Relaxed structures from a DFT study of these cases:
- H in place of one Al atom in the top plane of the Al-terminated Al3Ti(110) surface; H sits at the side of the vacancy
- H in place of one Al atom 1.1 Å below the Al-terminated Al3Ti(110) surface; H sits at the side of the vacancy
- H in place of one Al atom 4.0 Å below the Al-terminated Al3Ti(110) surface; H sits at the side of the vacancy
- H in place of one Al atom 5.4 Å below the Al-terminated Al3Ti(110) surface; H sits at the side of the vacancy

They can include metastable forms, forms that only their symmetry keeps from distorting, and reference structures, such as a clean host or a free molecule. Many lattices were held, and may come from another functional. Learned potentials proposed many of the starting structures, and made any amorphous part.

A slab (41 Al, 1 H and 12 Ti atoms), relaxed in rev-vdW-DF2 with the first 18 atoms held:
54
Lattice="9.1961 0 0 -4.0263 7.6053 0 0 0 24.3" pbc="T T F"
Al 4.598 0 5.5
Al 6.992 1.268 5.5
Al 0.191 2.535 5.5
Al 2.585 3.803 5.5
Al 4.979 5.07 5.5
Al -1.823 6.338 5.5
Ti 0 0 6.854
Al 2.394 1.268 6.854
Ti 4.789 2.535 6.854
Al -2.013 3.803 6.854
Ti 0.381 5.07 6.854
Al 2.776 6.338 6.854
Al 4.598 0 8.209
Al 6.992 1.268 8.209
Al 0.191 2.535 8.209
Al 2.585 3.803 8.209
Al 4.979 5.07 8.209
Al -1.823 6.338 8.209
Al 9.19 0.007 9.569
Ti 2.396 1.268 9.633
Al 4.792 2.53 9.565
Ti -2.012 3.802 9.629
Al 0.381 5.069 9.56
Ti 2.772 6.34 9.635
Al 4.596 0 10.926
Al 0.191 2.532 10.93
Al 2.585 3.801 10.933
Al 4.973 5.073 10.928
Al -1.829 6.342 10.932
Al 6.991 1.266 10.985
Ti 0.372 5.067 12.25
Ti 9.183 0.005 12.279
Al 2.388 1.267 12.326
Ti 4.789 2.536 12.262
Al 7.177 3.801 12.312
Al 2.766 6.347 12.331
Al 0.18 2.532 13.61
Al 2.587 3.788 13.639
Al 4.977 5.077 13.617
Al -1.841 6.357 13.641
Al 0.577 7.596 13.609
Al 6.987 1.276 13.805
Ti -2.025 3.834 14.998
Ti 2.399 1.263 15.059
Al 4.753 2.571 15.128
Al 0.352 5.05 15.111
Ti 2.724 6.32 15.058
Al 9.18 0.008 15.183
Al 4.56 0.008 16.219
Al 0.155 2.523 16.241
Al 2.546 3.82 16.29
Al 4.947 5.08 16.282
Al -1.823 6.284 16.296
H 2.146 7.282 16.669

A slab (41 Al, 1 H and 12 Ti atoms), relaxed in rev-vdW-DF2 with the first 18 atoms held:
54
Lattice="9.1961 0 0 -4.0263 7.6053 0 0 0 24.3" pbc="T T F"
Al 4.598 0 5.5
Al 6.992 1.268 5.5
Al 0.191 2.535 5.5
Al 2.585 3.803 5.5
Al 4.979 5.07 5.5
Al -1.823 6.338 5.5
Ti 0 0 6.854
Al 2.394 1.268 6.854
Ti 4.789 2.535 6.854
Al -2.013 3.803 6.854
Ti 0.381 5.07 6.854
Al 2.776 6.338 6.854
Al 4.598 0 8.209
Al 6.992 1.268 8.209
Al 0.191 2.535 8.209
Al 2.585 3.803 8.209
Al 4.979 5.07 8.209
Al -1.823 6.338 8.209
Al 9.194 -0.001 9.567
Ti 2.394 1.268 9.639
Al 4.789 2.536 9.57
Ti -2.01 3.805 9.636
Al 0.381 5.07 9.554
Ti 2.77 6.335 9.64
Al 4.596 0.001 10.938
Al 6.992 1.267 10.934
Al 0.191 2.537 10.928
Al 2.585 3.801 10.938
Al 4.978 5.071 10.934
Al -1.822 6.339 10.927
Ti 9.193 0 12.271
Al 2.396 1.269 12.336
Ti 4.788 2.536 12.278
Al -2.007 3.808 12.338
Ti 0.381 5.071 12.254
Al 2.765 6.334 12.341
Al 6.992 1.265 13.636
Al 0.179 2.53 13.61
Al 2.582 3.817 13.646
Al 4.976 5.074 13.638
Al -1.836 6.333 13.609
Al 0.582 7.596 13.647
Ti 2.395 1.269 15.063
Ti 7.152 3.791 15.054
Ti 2.819 6.362 15.054
Al 0.018 0.012 15.181
Al 4.758 2.526 15.213
H -0.695 4.519 16.125
Al 0.162 2.689 16.233
Al -1.717 6.231 16.233
Al 7.005 1.286 16.291
Al 2.56 3.884 16.295
Al 4.996 5.079 16.294
Al 0.623 7.546 16.297

A slab (41 Al, 1 H and 12 Ti atoms), relaxed in rev-vdW-DF2 with the first 18 atoms held:
54
Lattice="9.1961 0 0 -4.0263 7.6053 0 0 0 24.3" pbc="T T F"
Al 4.598 0 5.5
Al 6.992 1.268 5.5
Al 0.191 2.535 5.5
Al 2.585 3.803 5.5
Al 4.979 5.07 5.5
Al -1.823 6.338 5.5
Ti 0 0 6.854
Al 2.394 1.268 6.854
Ti 4.789 2.535 6.854
Al -2.013 3.803 6.854
Ti 0.381 5.07 6.854
Al 2.776 6.338 6.854
Al 4.598 0 8.209
Al 6.992 1.268 8.209
Al 0.191 2.535 8.209
Al 2.585 3.803 8.209
Al 4.979 5.07 8.209
Al -1.823 6.338 8.209
Al 0.002 0.002 9.56
Ti 2.397 1.268 9.632
Al 4.79 2.535 9.559
Ti -2.014 3.802 9.645
Al 0.379 5.07 9.585
Ti 2.776 6.338 9.617
Al 4.6 0.001 10.94
Al 6.995 1.272 10.931
Al 0.193 2.543 10.942
Al 2.587 3.8 10.931
Al 4.986 5.072 10.93
Al -1.814 6.338 10.941
Ti 0.009 0.007 12.263
Al 2.383 1.267 12.315
Ti 4.789 2.539 12.259
Ti 0.427 5.1 12.349
Al 2.811 6.346 12.274
Al -1.991 3.814 12.358
Al 4.545 0.019 13.637
Al 6.948 1.242 13.626
Al 0.152 2.511 13.649
Al 2.578 3.758 13.62
Al 4.942 5.048 13.628
Al -1.877 6.324 13.644
H 0.939 5.635 14.174
Ti 2.629 6.271 14.949
Ti 2.312 1.215 15.021
Ti 7.095 3.756 15.071
Al 4.705 2.502 15.199
Al 5.073 7.554 15.167
Al 6.892 1.183 16.285
Al 0.103 2.487 16.29
Al 2.45 3.744 16.269
Al 4.851 5.038 16.287
Al -1.906 6.293 16.286
Al 0.445 7.564 16.295

A slab (41 Al, 1 H and 12 Ti atoms), relaxed in rev-vdW-DF2 with the first 18 atoms held:
54
Lattice="9.1961 0 0 -4.0263 7.6053 0 0 0 24.3" pbc="T T F"
Al 4.598 0 5.5
Al 6.992 1.268 5.5
Al 0.191 2.535 5.5
Al 2.585 3.803 5.5
Al 4.979 5.07 5.5
Al -1.823 6.338 5.5
Ti 0 0 6.854
Al 2.394 1.268 6.854
Ti 4.789 2.535 6.854
Al -2.013 3.803 6.854
Ti 0.381 5.07 6.854
Al 2.776 6.338 6.854
Al 4.598 0 8.209
Al 6.992 1.268 8.209
Al 0.191 2.535 8.209
Al 2.585 3.803 8.209
Al 4.979 5.07 8.209
Al -1.823 6.338 8.209
Ti 2.385 1.264 9.635
Al 4.789 2.538 9.562
Ti -2.008 3.804 9.64
Al 0.398 5.078 9.594
Ti 2.778 6.339 9.638
Al 5.154 7.597 9.57
Al 4.599 0.003 10.921
Al 6.994 1.25 10.937
Al 0.192 2.54 10.936
Al 2.588 3.811 10.933
Al 4.969 5.079 10.935
Al -1.818 6.335 10.937
Ti 5.162 7.599 12.245
Al 2.39 1.269 12.318
Ti 4.792 2.528 12.257
Al -2.008 3.806 12.331
Ti 0.444 5.106 12.317
H 1.901 6.098 13.136
Al 4.586 0.03 13.6
Al 6.983 1.25 13.612
Al 0.183 2.537 13.641
Al 2.592 3.771 13.613
Al 4.947 5.071 13.606
Al -1.819 6.326 13.64
Ti 2.674 6.288 14.915
Ti 2.328 1.233 15.033
Ti 7.125 3.771 15.052
Al 5.077 7.556 15.096
Al 4.737 2.509 15.186
Al 0.301 5.017 15.249
Al 0.505 7.572 16.242
Al 6.928 1.203 16.258
Al 0.127 2.467 16.29
Al 2.526 3.759 16.258
Al 4.892 5.051 16.256
Al -1.915 6.318 16.286

A slab (41 Al, 1 H and 12 Ti atoms), relaxed in rev-vdW-DF2 with the first 18 atoms held:
54
Lattice="9.1961 0 0 -4.0263 7.6053 0 0 0 24.3" pbc="T T F"
Al 4.598 0 5.5
Al 6.992 1.268 5.5
Al 0.191 2.535 5.5
Al 2.585 3.803 5.5
Al 4.979 5.07 5.5
Al -1.823 6.338 5.5
Ti 0 0 6.854
Al 2.394 1.268 6.854
Ti 4.789 2.535 6.854
Al -2.013 3.803 6.854
Ti 0.381 5.07 6.854
Al 2.776 6.338 6.854
Al 4.598 0 8.209
Al 6.992 1.268 8.209
Al 0.191 2.535 8.209
Al 2.585 3.803 8.209
Al 4.979 5.07 8.209
Al -1.823 6.338 8.209
Al 0.017 0.006 9.523
Ti 2.386 1.264 9.631
Al 4.776 2.533 9.557
Ti -2.004 3.809 9.632
Al 0.41 5.085 9.574
Ti 2.817 6.362 9.742
Al 6.941 1.278 10.932
Al 0.154 2.514 10.923
Al 2.557 3.789 10.938
Al 4.961 5.024 10.93
Al -1.858 6.319 10.924
Al 0.54 7.591 10.935
H 3.363 6.75 11.554
Ti 5.023 7.53 12.185
Al 2.326 1.232 12.319
Ti 4.735 2.502 12.257
Al 7.129 3.775 12.326
Ti 0.338 5.046 12.25
Al 6.933 1.222 13.629
Al 0.133 2.501 13.623
Al 2.524 3.804 13.617
Al 4.905 5.048 13.624
Al -1.883 6.307 13.623
Al 0.541 7.55 13.614
Ti 2.341 1.237 15.023
Ti 7.135 3.776 15.031
Ti 2.723 6.308 15.042
Al 0.35 5.051 15.136
Al 5.092 7.563 15.11
Al 4.736 2.505 15.16
Al 6.941 1.247 16.281
Al 0.14 2.498 16.269
Al 2.536 3.762 16.274
Al 4.936 5.035 16.278
Al -1.881 6.314 16.269
Al 0.513 7.584 16.271

A slab (41 Al, 1 H and 12 Ti atoms), relaxed in rev-vdW-DF2 with the first 18 atoms held:
54
Lattice="9.1961 0 0 -4.0263 7.6053 0 0 0 24.3" pbc="T T F"
Al 4.598 0 5.5
Al 6.992 1.268 5.5
Al 0.191 2.535 5.5
Al 2.585 3.803 5.5
Al 4.979 5.07 5.5
Al -1.823 6.338 5.5
Ti 0 0 6.854
Al 2.394 1.268 6.854
Ti 4.789 2.535 6.854
Al -2.013 3.803 6.854
Ti 0.381 5.07 6.854
Al 2.776 6.338 6.854
Al 4.598 0 8.209
Al 6.992 1.268 8.209
Al 0.191 2.535 8.209
Al 2.585 3.803 8.209
Al 4.979 5.07 8.209
Al -1.823 6.338 8.209
Al 0.402 5.083 9.527
Al -0.023 0.08 9.58
Ti 2.41 1.267 9.601
Al 4.809 2.541 9.56
Ti 2.772 6.336 9.629
Ti -1.967 3.823 9.659
H -0.372 3.798 10.826
Al 4.602 0.008 10.921
Al 7.043 1.281 10.935
Al 2.536 3.757 10.917
Al 4.945 5.059 10.928
Al -1.861 6.374 10.919
Ti 0.315 5.036 12.199
Al 2.326 1.295 12.281
Ti 4.762 2.52 12.254
Al 7.129 3.791 12.329
Al 2.731 6.313 12.312
Ti 5.139 7.562 12.275
Al 0.159 2.505 13.515
Al 6.985 1.24 13.612
Al 2.529 3.788 13.61
Al 4.939 5.048 13.634
Al -1.853 6.324 13.614
Al 0.538 7.592 13.612
Ti 2.377 1.248 15.01
Ti 7.157 3.786 15.015
Ti 2.759 6.32 15.027
Al 0.359 5.054 15.15
Al 4.763 2.516 15.163
Al 5.156 7.579 15.182
Al 0.171 2.519 16.209
Al 6.977 1.256 16.264
Al 2.558 3.782 16.263
Al 4.959 5.044 16.283
Al -1.839 6.313 16.266
Al 0.553 7.585 16.261

A slab (41 Al, 1 H and 12 Ti atoms), relaxed in rev-vdW-DF2 with the first 18 atoms held:
54
Lattice="9.1961 0 0 -4.0263 7.6053 0 0 0 24.3" pbc="T T F"
Al 4.598 0 5.5
Al 6.992 1.268 5.5
Al 0.191 2.535 5.5
Al 2.585 3.803 5.5
Al 4.979 5.07 5.5
Al -1.823 6.338 5.5
Ti 0 0 6.854
Al 2.394 1.268 6.854
Ti 4.789 2.535 6.854
Al -2.013 3.803 6.854
Ti 0.381 5.07 6.854
Al 2.776 6.338 6.854
Al 4.598 0 8.209
Al 6.992 1.268 8.209
Al 0.191 2.535 8.209
Al 2.585 3.803 8.209
Al 4.979 5.07 8.209
Al -1.823 6.338 8.209
Al 5.151 7.605 9.534
Al 4.773 2.527 9.559
Ti 7.169 3.802 9.6
Al 0.406 4.99 9.58
Ti 2.781 6.34 9.628
Ti 2.356 1.249 9.658
Al 4.633 0.008 10.929
H 0.855 1.313 10.936
Al 7.047 1.312 10.917
Al 2.541 3.794 10.932
Al 4.978 5.061 10.921
Al -1.785 6.3 10.917
Ti 0.067 0.03 12.207
Al 2.443 1.281 12.325
Ti 4.812 2.546 12.252
Al -1.944 3.772 12.28
Ti 0.415 5.111 12.276
Al 2.82 6.362 12.311
Al 0.218 2.565 13.526
Al 4.638 0.02 13.633
Al 7.047 1.28 13.611
Al 2.593 3.827 13.608
Al 5.014 5.08 13.613
Al -1.79 6.349 13.611
Ti 2.42 1.282 15.01
Ti -1.994 3.82 15.011
Ti 2.793 6.353 15.026
Al 0.022 0.013 15.147
Al 4.816 2.552 15.159
Al 0.397 5.094 15.18
Al 0.214 2.549 16.214
Al 4.619 0.026 16.282
Al 7.02 1.286 16.264
Al 2.602 3.812 16.261
Al 4.999 5.089 16.262
Al -1.805 6.361 16.263
